Relaxed structures from a DFT study of these cases:
- a Ga dangling bond (backed by three N) with added F near the interface of HfO2 on GaN(0001)
- a Ga dangling bond (backed by three N) near the interface of HfO2 on GaN(0001)

They can include metastable forms and reference structures, such as a clean host or a free molecule. Learned potentials proposed many of the starting structures, and made any amorphous part.

A periodic cell (FGa75H4Hf36N75O73, charge +3, net moment 2 μB), relaxed in r2SCAN:
264
Lattice="11.4785 0 0 -0.4415 11.47 0 0.3635 -0.1144 23.3649" pbc="T T T"
N 0.715 1.561 0.015
N 8.905 2.661 0.028
N 10.294 7.955 0.036
N 6.758 0.441 0.087
N 5.787 3.408 0.108
N 4.921 6.406 0.141
N 1.045 10.264 0.084
N 2.634 3.988 0.178
N 8.011 5.648 0.183
N 1.938 7.115 0.168
N 7.049 8.657 0.197
N 4.221 9.375 0.207
N 3.709 0.995 0.295
Ga 10.803 2.884 0.264
N 9.37 11.005 0.31
N 11.059 4.789 0.701
Ga 9.779 6.244 0.695
Ga 0.608 8.455 0.672
Ga 8.852 9.147 0.685
Ga 2.843 10.608 0.723
Ga 8.508 0.911 0.784
Ga 7.54 3.825 0.787
Ga 4.413 4.604 0.764
Ga 1.433 5.362 0.783
Ga 5.887 10.102 0.827
Ga 5.426 1.648 0.855
Ga 2.321 2.215 0.882
Ga 6.65 6.898 0.946
Ga 3.624 7.662 0.916
Ga -0.274 11.396 0.932
N 10.972 2.512 2.391
Ga 11.068 5.045 2.695
N 9.666 6.284 2.715
N 0.539 8.369 2.7
N 8.896 9.215 2.706
N 2.774 10.674 2.739
N 8.494 0.821 2.766
N 5.425 1.555 2.796
N 2.37 2.24 2.823
N 7.519 3.883 2.765
N 4.437 4.606 2.758
N 1.439 5.36 2.813
N 3.611 7.652 2.846
N 5.859 9.994 2.789
N -0.309 11.325 2.842
N 6.665 6.893 2.852
N 10.4 3.323 3.192
Ga 6.734 0.269 3.427
Ga 3.696 0.955 3.414
Ga 5.755 3.362 3.406
Ga 2.705 4.059 3.422
Ga 8.007 5.641 3.433
Ga 4.902 6.361 3.446
Ga 1.842 7.133 3.421
Ga 10.229 7.989 3.369
Ga 7.161 8.697 3.403
Ga 4.101 9.437 3.406
Ga 1.051 10.082 3.41
Ga 9.341 10.962 3.403
Ga 0.754 1.52 3.49
Ga 8.646 2.556 3.539
N 6.713 0.237 5.372
N 3.621 0.989 5.364
N 0.529 1.749 5.381
N 5.815 3.31 5.362
N 2.71 4.051 5.382
N 8.028 5.592 5.389
N 4.921 6.356 5.394
N 1.827 7.123 5.387
N 10.241 7.905 5.354
N 7.156 8.655 5.368
N 4.069 9.413 5.367
N 0.982 10.151 5.373
N 9.348 10.949 5.365
N 8.853 2.524 5.454
F 11.105 4.832 5.583
Ga 5.391 1.508 5.994
Ga 2.312 2.258 6.024
Ga 4.507 4.573 6.018
Ga 6.669 6.896 6.032
Ga 3.618 7.655 6.028
Ga 8.896 9.184 6.04
Ga 5.825 9.92 6.019
Ga 2.747 10.672 6.014
Ga 11.119 11.395 6.024
Ga 8.447 0.698 6.064
Ga 10.619 2.844 6.082
Ga 7.55 3.829 6.067
Ga 1.587 5.393 6.104
Ga 9.644 6.27 6.103
Ga 0.514 8.392 6.052
N 5.4 1.486 7.923
N 2.289 2.258 7.947
N 4.494 4.568 7.948
N 11.547 -0.025 7.961
N 8.479 0.709 7.994
N 10.681 3.033 7.992
N 7.587 3.801 7.988
N 1.395 5.326 7.998
N 9.783 6.103 7.994
N 6.686 6.873 7.982
N 3.589 7.618 7.979
N 0.495 8.374 7.995
N 8.904 9.152 7.991
N 5.818 9.902 7.961
N 2.729 10.664 7.952
Ga 6.699 0.201 8.616
Ga 3.637 0.982 8.554
Ga 0.552 1.731 8.633
Ga 8.886 2.491 8.617
Ga 5.803 3.265 8.566
Ga 2.751 4.027 8.592
Ga 7.992 5.593 8.629
Ga 4.915 6.349 8.63
Ga 4.061 9.401 8.62
Ga 0.957 10.175 8.587
Ga 11.104 4.837 8.653
Ga 1.834 7.13 8.655
Ga 10.208 7.895 8.69
Ga 7.136 8.659 8.67
Ga 9.364 10.918 8.678
N 6.712 0.184 10.546
N 3.656 0.986 10.463
N 5.812 3.245 10.475
N 2.775 4.018 10.508
N 0.94 10.179 10.508
N 0.568 1.748 10.587
N 8.9 2.468 10.566
N 11.113 4.843 10.646
N 7.983 5.574 10.552
N 4.888 6.341 10.586
N 1.805 7.101 10.615
N 10.191 7.869 10.629
N 7.125 8.662 10.616
N 4.042 9.398 10.565
N 9.383 10.917 10.63
Ga 2.386 2.24 11.138
Ga 10.676 3.019 11.089
Ga 7.548 3.768 11.065
Ga 0.474 8.436 11.147
Ga 2.715 10.696 11.085
Ga 8.446 0.652 11.203
Ga 5.408 1.479 11.159
Ga 4.535 4.517 11.166
Ga 1.482 5.259 11.167
Ga 6.676 6.879 11.183
Ga 3.577 7.642 11.221
Ga 11.585 -0.047 11.274
Ga 9.704 6.105 11.312
Ga 5.777 9.928 11.299
Ga 8.881 9.144 11.386
O 10.591 2.806 12.936
O 7.497 3.633 12.914
H 8.865 9.239 12.934
O 2.49 10.998 12.858
O 5.406 1.257 12.953
O 2.526 2.315 13.011
O 4.831 4.206 12.98
O 2.104 5.252 12.959
O 6.413 6.848 13.016
O 0.625 8.609 13.01
O 0.328 0.043 13.139
O 8.308 0.597 13.123
O 9.21 6.225 13.065
O 3.394 7.849 13.097
O 5.642 9.912 13.152
Hf 8.814 2.458 13.909
Hf 1.533 7.019 13.898
Hf 0.697 1.903 13.95
Hf 3.951 0.785 14.117
Hf 6.488 5.062 14.127
Hf 5.137 7.993 14.206
Hf 1.233 10.165 14.344
Hf 3.391 4.341 14.386
O 11.415 5.96 14.64
Hf 6.894 11.028 14.647
O 4.723 6.01 14.652
O 8.825 4.125 15.033
Hf 9.406 6.212 15.001
O 6.831 8.966 14.969
O 1.477 3.401 15.099
O 3.1 10.417 15.138
O 1.885 0.805 15.18
O 10.458 1.838 15.354
O 4.028 2.479 15.413
O 2.403 5.905 15.437
O 5.592 0.362 15.529
O 1.438 8.265 15.488
O 7.766 1.73 15.584
O 7.41 6.347 15.636
O 5.969 4.091 15.821
O -0.129 10.182 15.82
O 8.572 10.695 15.878
O 4.284 8.332 16.134
O 9.701 7.939 16.234
Hf 0.669 4.886 16.261
Hf 10.676 0.177 16.665
Hf 6.02 2.192 16.702
Hf 7.813 8.766 16.669
O 9.94 5.26 16.781
Hf 4.223 10.344 16.812
Hf 2.546 2.082 16.886
Hf 9.283 3.119 16.888
Hf 2.945 7.096 17.024
O 6.278 10.172 17.095
O 2.42 4.172 17.225
Hf 0.009 8.595 17.177
O 4.538 5.818 17.354
Hf 6.58 5.466 17.452
O 0.702 6.527 17.472
O 7.479 3.458 17.622
O 11.281 3.604 17.554
O 3.539 0.399 17.663
O 0.875 1.272 17.652
O 2.053 8.861 17.886
O 9.777 1.433 18.029
O 6.817 7.514 17.967
O 4.225 2.68 18.209
O 10.68 10.24 18.2
O 6.135 0.922 18.355
O 8.245 9.55 18.644
Hf 10.356 5.657 18.723
O 8.385 5.823 18.74
Hf 3.649 4.612 18.805
O 4.474 9.837 18.823
O 2.931 6.604 19.143
O 10.513 7.656 19.071
Hf 6.438 10.551 19.125
Hf 11.505 2.346 19.185
O 5.727 4.755 19.248
O 1.747 3.422 19.535
Hf 4.331 0.987 19.612
O 9.988 3.762 19.567
Hf 7.929 7.578 19.742
Hf 2.897 8.948 19.707
Hf 9.679 10.526 19.927
O 8.38 0.182 20.397
O 11.413 0.68 20.367
O 2.492 10.759 20.369
O 6.508 8.939 20.452
O 5.758 -0.021 20.742
O 5.439 2.419 20.781
O 1.413 7.991 20.857
O 2.799 1.609 21.044
O 3.761 4.687 20.983
O 9.915 5.987 21.003
O 9.101 8.778 20.962
Hf 5.959 4.355 21.146
O 4.063 7.981 21.091
O 7.778 3.38 21.155
O 6.851 6.426 21.153
Hf 10.902 7.853 21.225
O 11.224 9.901 21.164
Hf 2.668 6.493 21.429
Hf 7.076 1.295 21.471
Hf 9.647 4.04 21.492
O 1.149 5.31 21.478
Hf 1.489 -0.028 21.558
O 11.396 3.031 21.564
Hf 1.975 3.433 21.557
Hf 5.809 8.041 22.044
H 4.061 0.994 22.644
H 8.124 5.811 22.589
H 9.808 10.915 22.66

A periodic cell (FGa75H4Hf36N75O73, charge +2, net moment 1 μB), relaxed in r2SCAN:
264
Lattice="11.4785 0 0 -0.4415 11.47 0 0.3635 -0.1144 23.3649" pbc="T T T"
N 10.29 7.965 0.034
N 6.759 0.458 0.074
N 0.682 1.634 0.061
N 8.942 2.69 0.071
N 5.778 3.434 0.103
N 4.914 6.426 0.149
N 1.045 10.283 0.068
N 2.623 4.004 0.197
N 8.005 5.67 0.192
N 1.93 7.119 0.178
N 7.046 8.671 0.19
N 4.218 9.389 0.202
N 3.708 1.012 0.295
N 9.37 11.021 0.292
Ga 10.777 2.895 0.631
N 11.038 4.812 0.742
Ga 9.768 6.265 0.725
Ga 0.603 8.467 0.672
Ga 8.851 9.164 0.68
Ga 2.844 10.627 0.723
Ga 8.509 0.926 0.78
Ga 5.426 1.67 0.847
Ga 7.534 3.847 0.785
Ga 4.402 4.622 0.769
Ga 1.414 5.368 0.821
Ga 5.886 10.114 0.824
Ga 2.324 2.231 0.908
Ga 6.649 6.913 0.949
Ga 3.615 7.678 0.922
Ga -0.272 11.418 0.923
N 10.989 2.584 2.611
N 9.649 6.341 2.716
N 0.544 8.376 2.695
N 8.891 9.247 2.697
N 2.782 10.686 2.734
N 8.513 0.861 2.756
N 5.44 1.571 2.786
N 2.393 2.243 2.835
N 7.524 3.909 2.753
N 4.434 4.62 2.762
Ga 11.028 5.061 2.768
N 1.425 5.377 2.83
N 3.612 7.67 2.849
N 5.866 10.019 2.784
N -0.297 11.302 2.822
N 6.658 6.916 2.854
Ga 6.756 0.297 3.423
Ga 3.713 0.967 3.415
Ga 5.765 3.378 3.401
Ga 2.693 4.068 3.426
Ga 8.008 5.665 3.432
Ga 4.899 6.374 3.447
Ga 1.843 7.143 3.425
Ga 10.229 8.028 3.368
Ga 7.164 8.717 3.4
Ga 4.11 9.454 3.405
Ga 1.06 10.085 3.407
Ga 9.352 10.991 3.393
Ga 0.761 1.502 3.485
Ga 8.704 2.616 3.518
N 10.49 3.445 3.568
N 6.713 0.237 5.367
N 3.641 0.993 5.364
N 0.578 1.694 5.382
N 8.793 2.504 5.45
N 5.807 3.324 5.358
N 2.707 4.061 5.386
N 8.032 5.605 5.387
N 4.923 6.367 5.395
N 1.842 7.143 5.391
N 10.241 7.937 5.353
N 7.158 8.666 5.366
N 4.077 9.424 5.365
N 0.994 10.148 5.371
N 9.352 10.963 5.356
F 11.142 5.01 5.631
Ga 10.634 2.898 5.817
Ga 5.402 1.516 5.989
Ga 2.321 2.258 6.015
Ga 4.503 4.582 6.014
Ga 6.672 6.906 6.028
Ga 3.624 7.67 6.027
Ga 8.898 9.205 6.035
Ga 5.828 9.931 6.016
Ga 2.753 10.682 6.01
Ga 11.126 11.394 6.022
Ga 8.447 0.706 6.058
Ga 7.547 3.836 6.057
Ga 1.598 5.414 6.108
Ga 9.643 6.302 6.103
Ga 0.52 8.4 6.051
N 5.405 1.495 7.92
N 2.3 2.267 7.941
N 10.69 3.057 7.862
N 4.5 4.577 7.947
N 11.548 -0.024 7.958
N 8.481 0.713 7.99
N 7.587 3.816 7.979
N 1.408 5.34 8.003
N 9.778 6.123 7.995
N 6.686 6.885 7.981
N 3.593 7.63 7.981
N 0.498 8.382 7.996
N 8.904 9.161 7.989
N 5.821 9.913 7.962
N 2.734 10.672 7.95
Ga 3.639 0.992 8.548
Ga 8.921 2.511 8.55
Ga 6.705 0.214 8.612
Ga 0.532 1.762 8.567
Ga 5.811 3.273 8.559
Ga 2.755 4.035 8.583
Ga 11.101 4.828 8.604
Ga 7.995 5.603 8.622
Ga 4.917 6.358 8.626
Ga 4.065 9.411 8.618
Ga 0.96 10.186 8.582
Ga 1.837 7.139 8.654
Ga 10.21 7.905 8.688
Ga 7.138 8.668 8.667
Ga 9.366 10.928 8.669
N 6.712 0.191 10.546
N 3.656 0.991 10.461
N 0.563 1.758 10.547
N 8.909 2.475 10.523
N 5.816 3.249 10.47
N 2.778 4.023 10.502
N 7.983 5.579 10.547
N 0.943 10.184 10.505
N 11.112 4.845 10.619
N 4.889 6.345 10.584
N 1.806 7.107 10.616
N 10.191 7.876 10.628
N 7.126 8.667 10.617
N 4.044 9.403 10.565
N 9.383 10.921 10.623
Ga 7.559 3.767 11.045
Ga 2.375 2.244 11.119
Ga 10.676 3.022 11.068
Ga 1.477 5.261 11.149
Ga 0.474 8.441 11.142
Ga 2.716 10.702 11.079
Ga 11.586 -0.032 11.249
Ga 8.451 0.666 11.181
Ga 5.408 1.485 11.158
Ga 4.537 4.519 11.157
Ga 6.678 6.881 11.18
Ga 3.577 7.646 11.219
Ga 9.709 6.105 11.297
Ga 5.779 9.934 11.299
Ga 8.883 9.152 11.383
O 10.586 2.793 12.92
O 7.506 3.626 12.9
H 8.864 9.242 12.932
O 2.49 10.99 12.856
O 5.398 1.254 12.952
O 2.512 2.314 13
O 4.825 4.194 12.972
O 2.094 5.242 12.951
O 6.414 6.837 13.014
O 0.622 8.601 13.007
O 0.329 0.044 13.121
O 8.305 0.595 13.112
O 9.225 6.215 13.058
O 3.392 7.841 13.098
O 5.639 9.907 13.152
Hf 0.692 1.898 13.942
Hf 8.813 2.448 13.908
Hf 1.527 7.007 13.894
Hf 3.947 0.773 14.118
Hf 6.481 5.044 14.12
Hf 5.136 7.979 14.205
Hf 1.225 10.156 14.337
Hf 3.379 4.328 14.373
O 11.413 5.946 14.646
O 4.718 5.995 14.645
Hf 6.896 11.026 14.644
O 8.819 4.108 15.038
Hf 9.401 6.19 14.996
O 6.829 8.958 14.965
O 1.469 3.39 15.105
O 3.088 10.403 15.139
O 1.875 0.796 15.174
O 10.455 1.835 15.355
O 4.017 2.468 15.407
O 2.401 5.889 15.431
O 5.582 0.344 15.529
O 1.428 8.254 15.481
O 7.752 1.705 15.569
O 7.403 6.327 15.625
O 5.966 4.071 15.813
O -0.135 10.168 15.811
O 8.57 10.688 15.88
O 4.275 8.311 16.128
O 9.697 7.922 16.222
Hf 0.666 4.876 16.272
Hf 10.693 0.174 16.673
Hf 6.009 2.173 16.7
Hf 7.816 8.758 16.661
O 9.937 5.246 16.783
Hf 4.209 10.321 16.814
Hf 2.536 2.074 16.888
Hf 9.285 3.104 16.905
Hf 2.945 7.064 17.03
O 6.265 10.15 17.093
O 2.415 4.162 17.233
Hf 0.007 8.57 17.165
Hf 6.568 5.444 17.448
O 4.535 5.793 17.357
O 0.715 6.519 17.466
O 7.47 3.433 17.613
O 11.283 3.613 17.593
O 3.531 0.383 17.664
O 0.87 1.268 17.653
O 6.812 7.495 17.948
O 2.054 8.836 17.882
O 9.772 1.418 18.024
O 4.232 2.661 18.195
O 10.672 10.209 18.186
O 6.129 0.899 18.354
O 8.234 9.526 18.639
Hf 10.33 5.616 18.742
O 8.366 5.8 18.748
Hf 3.644 4.581 18.831
O 4.459 9.807 18.822
O 2.935 6.577 19.149
O 10.502 7.621 19.07
Hf 6.425 10.525 19.118
Hf 11.499 2.356 19.226
O 5.731 4.73 19.249
O 1.794 3.401 19.55
Hf 4.32 0.968 19.611
O 9.927 3.724 19.557
Hf 7.906 7.56 19.734
Hf 2.883 8.909 19.712
Hf 9.679 10.485 19.92
O 11.417 0.621 20.325
O 8.376 0.146 20.39
O 6.489 8.916 20.442
O 2.464 10.726 20.354
O 5.742 -0.047 20.734
O 5.444 2.398 20.77
O 1.405 7.938 20.856
O 3.781 4.67 21.002
O 9.957 5.921 21.019
O 9.091 8.736 20.956
O 2.801 1.57 21.066
O 4.05 7.96 21.106
O 7.802 3.338 21.193
Hf 5.982 4.331 21.15
O 6.842 6.411 21.154
Hf 10.895 7.811 21.229
O 11.223 9.86 21.158
O 11.418 2.945 21.407
Hf 1.477 -0.054 21.547
Hf 7.072 1.266 21.453
Hf 9.711 3.961 21.535
O 1.154 5.267 21.531
Hf 2.674 6.452 21.459
Hf 1.939 3.384 21.601
Hf 5.8 8.033 22.053
H 4.046 1.013 22.645
H 8.147 5.812 22.587
H 9.801 10.94 22.642

A periodic cell (FGa75H4Hf36N75O73, charge +3), relaxed in r2SCAN:
264
Lattice="11.4785 0 0 -0.4415 11.47 0 0.3635 -0.1144 23.3649" pbc="T T T"
N 0.717 1.523 0.018
N 10.289 7.996 0.019
N 6.774 0.451 0.098
N 8.969 2.671 0.083
N 5.807 3.405 0.129
N 4.916 6.401 0.133
N 1.939 7.118 0.149
N 1.053 10.254 0.079
N 2.628 3.979 0.174
N 7.993 5.647 0.176
N 7.044 8.655 0.198
N 4.225 9.375 0.206
N 3.714 0.994 0.307
Ga 10.88 2.919 0.286
N 9.364 11.008 0.311
N 11.043 4.865 0.611
Ga 9.744 6.298 0.652
Ga 0.609 8.452 0.666
Ga 8.841 9.161 0.684
Ga 2.844 10.605 0.725
Ga 8.525 0.922 0.801
Ga 7.568 3.819 0.805
Ga 4.415 4.595 0.762
Ga 1.433 5.37 0.764
Ga 5.889 10.105 0.829
Ga 5.43 1.647 0.863
Ga 2.308 2.202 0.883
Ga 6.639 6.896 0.946
Ga 3.624 7.66 0.908
Ga -0.278 11.369 0.931
N 11.093 2.62 2.378
Ga 11.011 5.103 2.6
N 9.617 6.34 2.67
N 0.532 8.35 2.692
N 8.871 9.218 2.704
N 2.765 10.664 2.74
N 8.504 0.829 2.786
N 5.41 1.55 2.804
N 2.308 2.217 2.829
N 7.567 3.86 2.79
N 4.424 4.583 2.761
N 1.403 5.351 2.789
N 3.598 7.642 2.84
N 5.852 9.995 2.792
N -0.327 11.259 2.838
N 6.643 6.881 2.852
N 10.417 3.38 3.119
Ga 6.731 0.27 3.433
Ga 3.671 0.947 3.415
Ga 5.766 3.352 3.41
Ga 2.667 4.043 3.409
Ga 8.002 5.646 3.432
Ga 4.883 6.346 3.445
Ga 1.828 7.114 3.412
Ga 10.215 8.002 3.361
Ga 7.145 8.686 3.403
Ga 4.095 9.428 3.405
Ga 1.048 10.053 3.411
Ga 9.325 10.944 3.413
Ga 0.685 1.453 3.488
Ga 8.7 2.538 3.599
N 10.231 7.895 5.349
N 6.703 0.228 5.378
N 3.608 0.982 5.364
N 0.502 1.73 5.379
N 5.808 3.304 5.365
N 2.692 4.039 5.372
N 8.02 5.585 5.389
N 4.907 6.345 5.392
N 1.814 7.109 5.381
N 7.143 8.644 5.369
N 4.058 9.403 5.366
N 0.973 10.138 5.376
N 9.334 10.936 5.375
N 8.843 2.509 5.501
F 11.087 4.801 5.568
Ga 5.378 1.5 5.995
Ga 2.291 2.246 6.014
Ga 4.49 4.561 6.012
Ga 6.656 6.886 6.031
Ga 3.605 7.644 6.026
Ga 8.883 9.17 6.043
Ga 5.813 9.91 6.02
Ga 2.737 10.663 6.015
Ga 11.105 11.377 6.034
Ga 8.434 0.681 6.084
Ga 10.611 2.829 6.107
Ga 7.538 3.824 6.077
Ga 1.571 5.38 6.099
Ga 9.637 6.26 6.101
Ga 0.504 8.379 6.051
N 5.39 1.48 7.924
N 2.276 2.25 7.941
N 4.481 4.559 7.944
N 11.537 -0.035 7.968
N 8.469 0.697 8.01
N 10.674 3.024 8.01
N 7.577 3.796 7.997
N 1.383 5.318 7.994
N 9.775 6.094 7.992
N 6.675 6.865 7.982
N 3.578 7.611 7.977
N 0.486 8.365 7.994
N 8.895 9.142 7.994
N 5.808 9.895 7.962
N 2.721 10.657 7.952
Ga 6.686 0.193 8.622
Ga 3.626 0.976 8.552
Ga 0.545 1.72 8.64
Ga 8.874 2.483 8.625
Ga 5.791 3.259 8.568
Ga 2.739 4.018 8.588
Ga 7.983 5.587 8.632
Ga 4.904 6.341 8.627
Ga 4.051 9.394 8.62
Ga 0.95 10.166 8.589
Ga 11.095 4.831 8.657
Ga 1.825 7.121 8.653
Ga 10.201 7.887 8.69
Ga 7.126 8.651 8.671
Ga 9.355 10.906 8.687
N 3.648 0.982 10.462
N 5.804 3.241 10.476
N 2.766 4.013 10.505
N 0.934 10.175 10.51
N 6.703 0.179 10.552
N 0.562 1.742 10.592
N 8.892 2.463 10.574
N 11.106 4.838 10.648
N 7.976 5.57 10.554
N 4.88 6.336 10.583
N 1.798 7.097 10.614
N 10.184 7.863 10.629
N 7.117 8.659 10.617
N 4.035 9.393 10.565
N 9.377 10.911 10.637
Ga 2.379 2.236 11.141
Ga 10.67 3.013 11.091
Ga 7.539 3.765 11.068
Ga 0.467 8.431 11.148
Ga 2.709 10.692 11.086
Ga 8.438 0.645 11.207
Ga 5.4 1.475 11.161
Ga 4.527 4.513 11.164
Ga 1.475 5.255 11.168
Ga 6.668 6.875 11.181
Ga 3.571 7.637 11.22
Ga 11.579 -0.052 11.281
Ga 9.698 6.1 11.312
Ga 5.769 9.923 11.303
Ga 8.874 9.137 11.39
O 10.591 2.804 12.938
O 7.493 3.635 12.919
H 8.86 9.227 12.937
O 2.489 11.003 12.859
O 5.402 1.26 12.954
O 2.523 2.321 13.013
O 4.826 4.209 12.978
O 2.099 5.253 12.958
O 6.411 6.854 13.014
O 0.622 8.612 13.01
O 0.327 0.046 13.144
O 8.305 0.595 13.127
O 9.21 6.223 13.065
O 3.394 7.849 13.096
O 5.634 9.911 13.155
Hf 8.812 2.459 13.908
Hf 1.535 7.024 13.895
Hf 0.697 1.907 13.957
Hf 3.949 0.792 14.122
Hf 6.484 5.068 14.126
Hf 5.141 8.001 14.205
Hf 1.234 10.169 14.344
Hf 3.386 4.346 14.384
O 11.419 5.964 14.643
O 4.722 6.012 14.651
Hf 6.895 11.036 14.657
O 8.845 4.124 15.033
Hf 9.41 6.213 15
O 6.839 8.971 14.968
O 1.475 3.406 15.11
O 3.1 10.422 15.141
O 1.889 0.811 15.183
O 10.461 1.842 15.358
O 4.026 2.49 15.412
O 2.406 5.914 15.434
O 5.589 0.373 15.534
O 1.44 8.271 15.485
O 7.769 1.729 15.581
O 7.415 6.347 15.629
O 5.984 4.093 15.823
O -0.127 10.186 15.819
O 8.578 10.704 15.879
O 4.293 8.34 16.132
O 9.709 7.946 16.229
Hf 0.675 4.9 16.267
Hf 10.688 0.184 16.668
Hf 6.024 2.2 16.707
Hf 7.828 8.781 16.665
O 9.941 5.27 16.789
Hf 4.223 10.352 16.814
Hf 2.553 2.099 16.893
Hf 9.296 3.123 16.881
Hf 2.958 7.1 17.023
O 6.282 10.182 17.089
O 2.435 4.193 17.225
Hf 0.015 8.598 17.174
Hf 6.604 5.471 17.45
O 4.563 5.828 17.352
O 0.712 6.539 17.477
O 0.875 1.281 17.639
O 7.496 3.461 17.62
O 11.284 3.624 17.57
O 3.547 0.415 17.671
O 2.07 8.872 17.876
O 9.787 1.44 18.034
O 6.845 7.52 17.962
O 4.257 2.695 18.194
O 10.694 10.245 18.201
O 6.15 0.93 18.36
O 8.255 9.568 18.639
Hf 10.362 5.651 18.735
Hf 3.68 4.623 18.798
O 8.393 5.817 18.757
O 4.485 9.852 18.824
O 2.952 6.613 19.132
O 10.504 7.657 19.069
Hf 6.448 10.562 19.122
Hf 11.516 2.348 19.186
O 5.755 4.763 19.248
O 1.792 3.37 19.508
Hf 4.347 0.996 19.616
O 10.023 3.772 19.608
Hf 7.948 7.588 19.738
Hf 2.903 8.965 19.702
Hf 9.689 10.541 19.925
O 8.39 0.192 20.401
O 11.426 0.691 20.37
O 6.521 8.948 20.448
O 2.501 10.774 20.362
O 5.769 -0.012 20.748
O 5.472 2.434 20.776
O 1.425 8.005 20.846
O 3.79 4.697 20.977
O 9.926 6.003 21.021
O 9.11 8.797 20.957
O 2.838 1.609 21.075
Hf 5.997 4.366 21.143
O 4.075 7.994 21.077
O 7.821 3.39 21.201
O 6.864 6.437 21.152
Hf 10.913 7.87 21.216
O 11.236 9.914 21.157
O 1.173 5.313 21.384
Hf 2.683 6.504 21.415
Hf 7.09 1.3 21.478
Hf 2.015 3.443 21.53
Hf 9.701 4.057 21.538
Hf 1.499 -0.022 21.566
O 11.449 3.036 21.581
Hf 5.817 8.049 22.036
H 8.085 5.79 22.581
H 4.06 0.996 22.655
H 9.795 10.928 22.661
